rev-vdW-DF2 gives the band of the antisymmetric Si-Cl stretch of Cl bonded to Si (one mode per cell) at the reacting site before the step O-SiHCl2* + H2O → O-SiHCl(OH)* + HCl (earlier: SiHCl3 binds at O-H and loses Cl as HCl) on amorphous SiO2 surface carrying 4.1 × 10¹⁴ OH/cm² (1.5 nm² per periodic cell) (remark: such values missed their lab check in r2SCAN+rVV10; one small patch, and a learned potential made the glass; less sure, as it couples to atoms that were held) a harmonic normal-mode frequency of 557 cm-1.
r²SCAN predicts that an O atom (bonded to 1 In and 3 Zn; to 1 In and 2 Zn without the defect; 2.64 Å from the defect) at interstitial H (charge -1; as H on metal; nearest metals Zn at 1.7 Å, In at 1.9 Å, Zn at 2.5 Å, Ga at 3.0 Å and In at 3.1 Å) in amorphous phase of In-Ga-Zn-O with 3:1:1 cation stoichiometry (remark: not checked against measurements; a learned potential made the glass; usually not the lowest form at this charge; without the cell's charged background, about 0.2 eV higher per unit of positive charge; with the core hole its sign may differ) has an initial-state contribution to the O 1s binding energy shift from the average over O atoms in the defect-free film of -0.55 eV and a ΔEB(O 1s, initial state) with respect to the same site in the defect-free cell of -0.26 eV.
r²SCAN gives W_i migration in TaSi2 in P6222 a Q_Bader(W), lowest-energy state of -1.38 e, a μ(W) in the lowest-energy state of 0.0 μ_B, a ground-state relaxation volume of 27.1 Å3, a shortest W–Si interatomic distance in the most stable configuration of 2.26 Å and a shortest W–Ta interatomic distance in the most stable configuration of 2.62 Å.
PBE0-D3(BJ)//ωB97X-D3(BJ) gives the gas-phase dissociation Ir(acac) → Ir + acac (acac: acetylacetonato) (remark: not checked against measurements; includes a large, rough spin-orbit shift) a bond dissociation energy at 0 K of 3.14 eV.
LAK on r2SCAN geometries predicts that an In atom (with a share of the trapped electrons; neighbours O at 2.21, 2.26, 2.31 and 2.65 Å; nearest metal Zn at 2.97 Å; 2.1 Å from the defect) at an O vacancy holding one H (charge -1; as H on metal; the missing O was bonded to 1 In, 1 Ga and 1 Zn; nearest metals Ga at 2.0 Å, In at 2.1 Å, Zn at 2.4 Å, In at 3.2 Å and Zn at 3.5 Å) in amorphous In-Ga-Zn oxide (In:Ga:Zn = 1:1:4) (remark: such values missed their lab check, which had only other elements; a learned potential made the glass; it may ionize in a larger cell; metals trap two of the electrons, and in HSE06 such forms are almost never as stable as charge +1) has an indium-115 quadrupolar coupling C_Q of -219 MHz and an asymmetry parameter of the nuclear quadrupole interaction of 0.79.
transition-state theory on r2SCAN+rVV10 predicts that MoO2Cl2 adsorbed on a full inhibitor layer of 1-hexyne (bound by BuCCH → C6H9* + ½ H2; 5.9 per nm²) on bare Mo(110) slab (surface cell area 1.54 nm², p = 10 Pa) (remark: not checked against measurements; with estimated vibrations) has a log10 of the fractional coverage of physisorbed or chemisorbed intact molecules in equilibrium with the gas at 400 °C, not counting reactions of -9.9.
r2SCAN + Boltzmann transport with electron-phonon scattering predicts that L12 LaPb3 (remark: this method missed its lab check) has a resistivity due to electron-phonon scattering at 295 K of 23.9 μΩ·cm and a carrier mean free path of the electrons at 295 K, as the ρλ product over the electron-phonon resistivity of 4.44 nm.
r2SCAN+rVV10 predicts that the AlN(10-10) surface carrying 13.0 adsorbed chlorine atoms per nm², with no adsorbates beforehand (0.93 nm² slab cell) (remark: a rebuilt layer, which a real surface needn't reach; from a provisional projection) has an average Al-N back-bond ICOHP before surface modification (bonds that stay intact, surface Al that receives 1 added Cl) of -5.91 eV and a bond-averaged ICOHP for intact back bonds from surface Al with 1 added Cl to neighboring N, after modification of -5.64 eV.
r²SCAN predicts that Cl substituting for Co at the coincidence interface of Si-terminated CoSi2(111) with bcc Ta(110) (most stable site, one solute atom per 1.22 nm², matched at 5:8 surface cells, rotated by 24.7°, Ta strained by 0.5% and -1.5%) (remark: an idealized interface, with no sites tried inside the Ta) has a closest Cl-Ta separation at the solute atom of 2.38 Å, a closest Cl-Si separation at the solute atom of 2.89 Å, a net atomic charge of the Cl solute (Bader) of -0.79 e and a Cl solute Voronoi volume of 17.8 Å3.
r2SCAN+rVV10 predicts that the removal of one surface atom as SiHCl2(g) on H-saturated Si(110) (one H bonded to each top Si atom) after 2.4 HCl per nm² have been adsorbed (1.25 nm² slab cell) (remark: not checked against measurements; a rebuilt layer, which a real surface needn't reach; an upper bound) has a ΔE_removal at the most favorable site found, with any ligands drawn from the surface of 3.19 eV.
harmonic transition-state theory on RPBE//rev-vdW-DF2 gives the elementary step Ta(C2H5)(CH3)3Cl* + * → Ta(C2H4)(CH3)3Cl* + H* on Al3Ta(110) with Al termination (remark: the barrier may be far too high, as the path may not begin at the reactant's lowest pose; further bonds break past the saddle) a log10 of the rate constant of the forward reaction in s⁻¹ at 200 °C of 4.4, a log10 of the rate constant of the forward reaction in s⁻¹ at 300 °C of 5.8, a log10 of the rate constant of the forward reaction in s⁻¹ at 400 °C of 6.9 and a log10 kb (s⁻¹ per site, unit coverages) at 300 °C of 7.8.
harmonic transition-state theory on RPBE//rev-vdW-DF2 predicts that the dissociation of SiIN(C(CH3)(NCH(CH3)2))(CH(CH3)2)* into SiN(C(CH3)(NCH(CH3)2))(CH(CH3)2)* and I* on Ni/Si-terminated NiSi(111) (remark: the saddle has no imaginary mode on a rigid slab) has a log10 kb (s⁻¹ per site, unit coverages) at 300 °C of -1.9.
r2SCAN+rVV10 predicts that Mo(CO)6 adsorbed on a full inhibitor layer of hexanethiol (bound by HexSH + OH* → C6H13S* + H2O; 4.5 per nm²) on non-crystalline Al2O3 with 7.2 surface OH groups per square nanometer (in-plane cell area 1.11 nm²) (remark: one patch of a glass that a learned potential made; the slab has a lower form) has a closest approach of the molecule's O to any inhibitor H atom of 2.41 Å, a height of the precursor Mo atom above the topmost heavy atom of the undisturbed layer of 0.8 Å and a Bader charge of the adsorbate of -0.03 e.
rev-vdW-DF2 gives CO2 adsorbed on the Al/Sc-terminated Al3Sc(111) surface a smallest bond length between O of the adsorbate and Al of the surface of 1.96 Å, a smallest bond length between O of the adsorbate and Sc of the surface of 2.22 Å, a smallest bond length between C of the adsorbate and Al of the surface of 1.95 Å, a smallest bond length between C of the adsorbate and Sc of the surface of 2.28 Å and a longest oxygen-carbon bond length in the adsorbate of 1.36 Å.
ωB97M-V/SMD//B3LYP-D4 with 12 explicit outer waters and a learned potential's vibrations gives the aqueous conversion of [WO2(C2H3O2)(OH)3]²⁻ (octahedral, singlet, ligand bound by 1 carboxyl O) to [WO3(C2H3O2)(OH)]²⁻ (trigonal bipyramidal, singlet, ligand bound by 1 carboxyl O) (balanced by liquid water; ligand, in any protonation state: acetate) (remark: not checked against measurements; unsure by about 10 kJ/mol) a standard Gibbs energy difference (products − reactants) at 25 °C of 6.0 kJ/mol.
ωB97M-V//ωB97X-D3(BJ) predicts that gaseous Mo(C4H6)(CO) (name: (butadiene)(carbonyl)molybdenum) has a lowest-energy spin multiplicity of 1.
PBEsol ΔSCF on r2SCAN+rVV10 geometries gives a surface Hf atom (bonded to 6 O, and to O of the adsorbate; 1.1 Å below the adsorbate-free surface's top heavy atom) beside the adsorbed product of the step MoO2Cl2 → MoO2Cl* + Cl* on clean m-HfO2(-111) (adsorption density 0.76 nm⁻²) (remark: its lab check passed, but had no case like this; the product may have lower forms; less sure for a transition metal in a compound) a Hf 4f7/2 chemical shift referenced to the substrate's own Hf 4f7/2 line of -0.11 eV.
r2SCAN ΔSCF on r2SCAN+rVV10 geometries predicts that a C atom (in C10H9Ru; bonded to H, 2 C and Ru; one of 9 alike) of reacted RuCp2 (split into C10H9Ru (on Co) and H (on Co)) on bare Co(0001) (coverage 1.19 per nm²) (remark: not checked against measurements; other products may be lower; the hole is probably overscreened in this small cell; a charge-transfer final state, so the main line may lie higher) has a C 1s XPS chemical shift vs. C bonded to H, 2 C and Ru in RuCp2 vapor with the work function of the adsorbate-free surface added of 0.00 eV and a final-state (screening) part of the C 1s shift (relative to C bonded to H, 2 C and Ru in gaseous RuCp2, after adding the adsorbate-free surface's work function) of -1.65 eV.
B2GP-PLYP-D3(BJ)//ωB97X-D3(BJ) predicts that gaseous RuHF3 (name: trifluorohydridoruthenium) (remark: a ground state's spin is unsure) has a singlet–triplet electronic energy gap (ET − ES) of 0.06 eV.
PBE0-D3(BJ) predicts that the gas-phase reaction Bi(CF3)Cl2 → BiCl2 + CF3 has a R(Bi-C_LG) in the reactant, LG = leaving group of 2.325 Å, a total Wiberg-Mayer bond index to the leaving ligand of 0.78, a relaxed force constant of the breaking bond of 160 N/m, an atoms-in-molecules (AIM) charge on the leaving ligand in the reactant of -0.38 e and an unrelaxed electronic dissociation energy of 207 kJ/mol.
HSE06 on r2SCAN geometries gives a Ga atom (bonded to 5 O; 2.29 Å from the defect) at an O vacancy holding one H (charge +1; as H on metal; the missing O was bonded to 2 Ga and 2 Zn; nearest metals Zn at 1.6 Å, Zn at 2.2 Å, Ga at 2.3 Å, Ga at 2.6 Å and Ga at 3.5 Å) in a-InGaZnO4 (cooling rate 3 K/ps) (remark: such values missed their lab check; a learned potential made the glass) a quadrupole interaction constant C_Q of the ⁷¹Ga nucleus of -15.1 MHz.
optB88-vdW//r2SCAN+rVV10 gives H2O adsorbed on a full inhibitor layer of bis(dimethylamino)dimethylsilane (bound by SiMe2(NMe2)2 + H* → SiC4H12N* + C2H7N; 3.1 per nm²) on amorphous Ta2O5 with 4.7 OH per nm² (1.27 nm² cell) (remark: r2SCAN+rVV10 missed its lab check on layers' densities and losses; one patch of a glass that a learned potential made; the slab has a lower form) an adsorption energy for molecular (undissociated) adsorption, negative if favourable of -0.65 eV.
r²SCAN gives an O atom (of a hydroxyl; neighbours In at 2.18 Å (which has 6 O), In at 2.21 Å (5 O), In at 2.24 Å (6 O); H at 0.988 Å; 0.99 Å from the defect) at interstitial H (charge +1; as a hydroxyl; nearest metals In at 2.5 Å, In at 2.6 Å, In at 2.8 Å, In at 2.9 Å and In at 2.9 Å) in amorphous In-Ga oxide (In:Ga = 3:1) (remark: not checked against measurements; a learned potential made the glass; without the cell's charged background, about 0.2 eV higher per unit of positive charge; with the core hole its sign may differ) an initial-state contribution to the O 1s binding energy shift from the average over O atoms in the defect-free film of 1.20 eV and a ΔEB(O 1s, initial state) with respect to the same site in the defect-free cell of 1.76 eV.
transition-state theory on optB88-vdW//r2SCAN+rVV10 predicts that bis(2,4-dimethylpentadienyl)ruthenium adsorbed on bare C54 TiSi2(001) surface (surface cell area 1.57 nm², p = 10 Pa) (remark: not checked against measurements; crowded by its periodic images; includes a rearrangement of the surface; the adsorbed molecule has a nearly broken bond; the slab has a lower form) has a log10 of the fractional coverage of physisorbed or chemisorbed intact molecules in equilibrium with the gas at 250 °C, not counting reactions of 0.0.
r2SCAN+rVV10 predicts that Si2Cl6 adsorbed on bare Ir(111) (coverage 0.98 per nm², intact) (remark: at best metastable, as a reacted form is lower in r2SCAN+rVV10) has a deformation energy of the surface of 0.00 eV, an adsorbate contribution to the deformation energy of 0.08 eV, a ΔE_int of the deformed adsorbate and slab of -0.87 eV and a nonlocal dispersion contribution to the adsorption energy of -0.68 eV.
r2SCAN+rVV10 gives an Ru(0001) substrate with a pseudomorphic Ti coating (3 ML coverage) a work function, φ of 4.59 eV, a d_min(first layer–Ru_sub) of 2.60 Å, an abs(μ_spin) per atom (Hirshfeld, top layer) of 0.85 μ_B and a d-band centre of the outermost atomic layer, referenced to the Fermi energy of 1.34 eV.
HSE predicts that a Si dangling bond (backed by three Si, a centre of the Pb family) near the interface of Si2N2O/Si(001) (0.8 Å into the Si from interface 1, total charge 0, reaction: Si-H + HF → Si-F + H2) (remark: one path at one site in one model; an end point may not be fully relaxed; the path dips below its start; not checked against measurements) has an energy of the final state relative to the initial state of -0.83 eV.
CCSD(T)//ωB97X-D3(BJ) gives the gas-phase abstraction Zn(CH3)2 + CH3 → Zn(CH2)(CH3) + CH4 (remark: the same calculation in ωB97M-V missed its lab check on activation energies; its basis overbinds saddles with such heavy atoms, so the barrier is probably too low) a ΔH‡(298 K) relative to separated reactants on the doublet surface of 52.4 kJ/mol.
DFT-LDA predicts that perovskite SrTiO3 ((110) film clamped to the lattice of BaSnO3, space group Cc, pseudocubic axes a ≤ b) (remark: not checked against measurements; the cell is polar, so this may be a frozen ferroelectric's response; omits the quantum motion that keeps real SrTiO3 non-polar) has a P_ionic from formal oxidation states of 39.8 μC/cm2.
ωB97M-V//ωB97X-D3(BJ) gives the gas-phase abstraction pathway from AlH(CH3)2 + OH to AlH(CH2)(CH3) + H2O an Eckart transmission coefficient for the highest-energy transition state at 100 °C of 1, an Eckart transmission coefficient for the highest-energy transition state at 200 °C of 1, an Eckart transmission coefficient for the highest-energy transition state at 300 °C of 1 and an Eckart transmission coefficient for the highest-energy transition state at 400 °C of 1.
optB88-vdW//rev-vdW-DF2 gives AlF2I adsorbed on Al/Ni-terminated NiAl(110) (remark: the same calculation in rev-vdW-DF2 missed its lab check; a bond is so stretched that an adsorbate may be little more than its pieces) an adsorption energy, with more negative values meaning stronger binding of -2.03 eV and a formation energy ΔEf with respect to solid aluminum and gaseous HF, HI and H2 of -5.71 eV.
HSE06 ΔSCF on r2SCAN+rVV10 geometries gives an F atom (in F4W; bonded to W; one of 3 alike) of reacted WF6 (split into F4W (on N and Si) and 2 × F (on Si)) on bare β-Si3N4(0001) (coverage 0.67 per nm²) (remark: not checked against measurements; the surface is metastable, as it has a lower form; other products may be lower; less sure, as electrons probably drifted into a level that the hole pulls down) a F 1s binding energy shift relative to F bonded to W in gas-phase WF6 of -1.22 eV.